When Ta3NbHf2C6 (space group P3m1) is calculated with PBEsol, the density of states within about 0.4 eV of the Fermi energy is 0.291 states/eV per atom, the Voigt–Reuss–Hill shear modulus is 225.8 GPa, the E_Hill is 544.4 GPa, the stiffness matrix element C11 is 597.4 GPa, the stiffness matrix element C12 is 143.9 GPa and the stiffness matrix element C13 is 182.7 GPa.

When NbCoP (space group P-62m, #189) is calculated with WC, the density of states within about 0.2 eV of the Fermi energy is 0.774 states/eV per atom.

We ran DD-r2SCANH on SnBiO2Br (space group I4mm, #107) and found that its calculated VBM–CBM gap is 2.6 eV.

When Cd2Zn2Se3Te (space group Cm, #8) is calculated with r2SCAN, the direction-averaged hole mass mh (harmonic mean) is 0.248 m0.

When ZrVN2 (space group P-6, #174) is calculated with HSE06, the density of states within about 0.4 eV of the Fermi energy is 0.325 states/eV per atom.

When Na2CaSbH (space group P4/mmm, #123) is calculated with r2SCAN, the electron effective mass is 0.39 m0.

We ran PBEsol on Mg2STe (space group R3m) (+1.5% shear strain between [1-100] and [0001]) and found that its strain energy is 0.202 meV atom⁻¹ and its shear stress σs is 0.158 GPa.

We ran SevenNet-l3i5 (machine-learned potential) on Pt3O8 (space group R-3, #148) and found that its incompressibility is 168 GPa.

When RbKBaSrBr6 (space group R3, #146) is calculated with PBEsol, the ε(0) is 6.

We ran HSE06 on GaAlSSe2 (space group Cc, #9) (-4.5% (001) biaxial strain, out-of-plane dimension fixed) and found that its calculated lowest direct band-gap energy E_dir is 3.278 eV, its strain energy is 29.43 meV atom⁻¹ and its mean in-plane stress (negative in compression) is -4.958 GPa.

We ran PBEsol on CoGeN2 (space group P63/mmc, #194) and found that its ΔEf is 0.3 eV per atom.

We ran PBEsol on Cs2TlInCl4 (space group P2/m, #10) and found that its mean atomic volume is 36 Å^3/atom.

We ran r2SCAN on InGa2AlP4 (space group P-4m2) (+1% biaxial strain in the (001) plane) and found that its mean atomic volume is 22 Å^3/atom.

When KN3 (space group R-3m, #166) is calculated with MVS, the direction-averaged hole mass mh (harmonic mean) is 2.516 m0.

When FePt2Ni (space group P4/mmm, #123) is calculated with LAK, the calculated VBM–CBM gap is 0.0 eV.

We ran HISS on TeS (space group P1) and found that its calculated VBM–CBM gap is 1.5 eV.

We ran r2SCAN+rVV10 on TaCoGe (space group P4/nmm, #129) (in the unit cell of ZrCoGe) and found that its density of states within about 0.2 eV of the Fermi energy is 0.440 states/eV per atom.

When FeSi2 (space group P4/mmm) is calculated with r2SCAN, the lowest ω_opt(Γ) (< 0 if imaginary) is 240.3 cm-1.

When Hg6S2TeSe3 (space group P1, #1) is calculated with r2SCAN+D3(BJ)-ATM, the Hg3SSe2–Hg3STe2 mixing energy (Cc endmembers as reference) is 3.364 meV atom⁻¹.

We ran PBEsol on LaInSi2 (space group P-3m1) (-3% biaxial strain in the (11-20) plane) and found that its lowest ω_opt(Γ) (< 0 if imaginary) is 63.50 cm-1.

We ran WC on Fe4Pd5 (space group I4/mmm, #139) and found that its calculated VBM–CBM gap is 0.0 eV.

We ran HSEsol on Pt3Cu2Ge (space group Cmmm, #65) and found that its lowest ω_opt(Γ) (< 0 if imaginary) is 54.53 cm-1.

When In2SiO (space group R-3m, #166) is calculated with HSE06 (remark: doubtful), the density of states within about 0.2 eV of the Fermi energy is 0.242 states/eV per atom.

We ran HSE06 on Al6BAs7 (space group R3m, #160) and found that its calculated VBM–CBM gap is 1.0 eV.